{"formula": "SnAlV₆", "sg": "Pm3̄", "xc": "r2SCAN", "largest atomic magnetic moment [μ_B]": 1.32, "net magnetization [T]": 0.00, "spin polarization ratio at the Fermi energy (absolute value) [%]": 0.00, "min(E_non-FM) − EFM [meV per magnetic atom]": -27}